Computed values

* Mg<sub>3</sub>HfTi<sub>2</sub>N<sub>6</sub> in C2/m, (010)-oriented surface, 9.2 Å film: PET-OMAD-S+D3(BJ) (machine-learned potential) specific surface energy 3.2 J m⁻²
* CaAu<sub>3</sub>Sn<sub>3</sub> in P2<sub>1</sub>/m: PET-OMAD-S (machine-learned potential) (remark: doubtful: it relaxed to a cell whose proportions differ from the given one's by over 8%) ΔE<sub>f</sub> -0.4 eV/atom
* W2VReS8 in Imm2, neutral Re-on-S antisite (site 4 of 4), 24-atom cell: DFT-HSE06 (remark: doubtful) calculated widest gap in the density of states around E<sub>F</sub> 0.891 eV, calculated electronic gap between occupied and empty levels 0.891 eV, net spin magnetization integrated over the cell 3 μB, largest on-site spin moment 3.248 μB
* MgHf2C in R3m, (11-20) surface, 9.8 Å film: HISS N(E) within ~0.2 eV of E<sub>F</sub> 0.513 states/eV per atom
* Zr<sub>2</sub>CoGa<sub>3</sub>, (10-10) film, about 9 Å thick (on the ordered crystal's own axes), with Al for the outermost Ga: DFT-PBEsol electron work function 3.8 eV
* Ag<sub>2</sub>PO<sub>4</sub> in Fddd, (001)-oriented surface, 11.8 Å film: DFT-PBEsol mean NN distance 1.714 angstrom, vertical distance between the film's topmost and bottommost nuclei 10.93 angstrom, minimum interatomic distance 1.537 angstrom
* GeSi4 in I41/amd, (001) surface, 20.5 Å film, hydrogen-capped: LAK CBM depth below vacuum 3.7 eV
* Al<sub>4</sub>N<sub>3</sub>P in Pm, substitutional silicon impurity at the nitrogen site (site 2 of 3), 1 in 12: HSE06@PBE calculated widest gap in the density of states around E<sub>F</sub> 0.842 eV, calculated electronic gap between occupied and empty levels 0.842 eV, net spin magnetization integrated over the cell 1 μB, largest on-site spin moment 0.178 μB
* Ir<sub>6</sub>CoGa<sub>5</sub> in Immm, (001)-oriented surface, 6.4 Å film: DFT-PBEsol calculated E<sub>gap</sub> 0.0 eV
* ScSbTe in I4/mmm, (100)-oriented surface, 8.3 Å film: DFT-PBEsol calculated E<sub>gap</sub> 0.0 eV
* La3PdAl3Si2 in P31m, Cu substituting for Si, 1 in 12: DFT-r2SCAN N(E) within ~0.4 eV of E<sub>F</sub> 0.472 states/eV per atom
* Co<sub>6</sub>Al<sub>5</sub>Ge in Cmmm, (010)-oriented surface, 12.0 Å film: DFT-r2SCAN magnetic moment per atom 0.2 μB per atom